First-principles data

* LiSi3Sr2 (Fddd, no. 70): r²SCAN states at the Fermi level per eV per atom of its element (Sr 4d) 0.083, states at the Fermi level per eV per atom of its element (Si 3p) 0.080
* OTiZr3 (Pm-3m, no. 221): r²SCAN states at the Fermi level per eV per atom of its element (Zr 4d) 0.62, states at the Fermi level per eV per atom of its element (Ti 3d) 1.42, states at the Fermi level per eV per atom of its element (O 2p) 0.034
* Ca3La3Sn4 (Amm2): r²SCAN states at the Fermi level per eV per atom of its element (Ca 3d) 0.23, states at the Fermi level per eV per atom of its element (La 5d) 0.62, states at the Fermi level per eV per atom of its element (La 4f) 0.043, states at the Fermi level per eV per atom of its element (Sn 5s) 0.005, states at the Fermi level per eV per atom of its element (Sn 5p) 0.12
* LiNdSn (P6_3mc, no. 186): r²SCAN states at the Fermi level per eV per atom of its element (Nd 5d) 0.38, states at the Fermi level per eV per atom of its element (Sn 5s) 0.001, states at the Fermi level per eV per atom of its element (Sn 5p) 0.083
* CaPt2Y3 (Pmc2_1, no. 26): r²SCAN states at the Fermi level per eV per atom of its element (Ca 3d) 0.53, states at the Fermi level per eV per atom of its element (Y 4d) 1.22, states at the Fermi level per eV per atom of its element (Pt 5d) 0.14
* CaGe6Mn6 (P6/mmm, no. 191): r²SCAN states at the Fermi level per eV per atom of its element (Ca 3d) 0.36, states at the Fermi level per eV per atom of its element (Mn 3d) 0.61, states at the Fermi level per eV per atom of its element (Ge 4s) 0.010, states at the Fermi level per eV per atom of its element (Ge 4p) 0.11
* AuS2TeY4 (P2/m, no. 10): r²SCAN states at the Fermi level per eV per atom of its element (Y 4d) 0.73, states at the Fermi level per eV per atom of its element (Au 5d) 0.050, states at the Fermi level per eV per atom of its element (Te 5s) 0.006, states at the Fermi level per eV per atom of its element (Te 5p) 0.096, states at the Fermi level per eV per atom of its element (S 3p) 0.073
* AlLa3Se2 (Immm, no. 71): r2SCAN+rVV10 states at the Fermi level per eV per atom of its element (La 5d) 0.37, states at the Fermi level per eV per atom of its element (La 4f) 0.066, states at the Fermi level per eV per atom of its element (Al 3p) 0.54, states at the Fermi level per eV per atom of its element (Se 4p) 0.044
* MnRu3Zr4 (P4/mmm, no. 123): r²SCAN states at the Fermi level per eV per atom of its element (Zr 4d) 0.41, states at the Fermi level per eV per atom of its element (Mn 3d) 0.81, states at the Fermi level per eV per atom of its element (Ru 4d) 0.28
* MnCrS4 (P2/m): r2SCAN+rVV10 states at the Fermi level per eV per atom of its element (Mn 3d) 0.061, states at the Fermi level per eV per atom of its element (Cr 3d) 0.58, states at the Fermi level per eV per atom of its element (S 3p) 0.36
* S2SeSiY4 (P2/m, no. 10): r²SCAN states at the Fermi level per eV per atom of its element (Y 4d) 0.52, states at the Fermi level per eV per atom of its element (Si 3p) 0.12, states at the Fermi level per eV per atom of its element (Se 4p) 0.071, states at the Fermi level per eV per atom of its element (S 3p) 0.062
* Fe4Ge2Y (P4_2/mnm, no. 136): r²SCAN states at the Fermi level per eV per atom of its element (Y 4d) 0.37, states at the Fermi level per eV per atom of its element (Fe 3d) 0.56, states at the Fermi level per eV per atom of its element (Ge 4s) 0.021, states at the Fermi level per eV per atom of its element (Ge 4p) 0.33